First-principles data

According to HSE06 ΔSCF on r2SCAN+rVV10 geometries, a surface Al atom (bonded to 3 O, and to C of the adsorbate; 0.4 Å above the adsorbate-free surface's top heavy atom; one of 2 alike) beside intact adsorbed AlMe2Cl on bare α-Al2O3(0001) (coverage 0.73 per nm²) (remark: its lab check passed, but had no case like this) has a XPS chemical shift of Al 2p3/2 from the substrate component of 0.29 eV.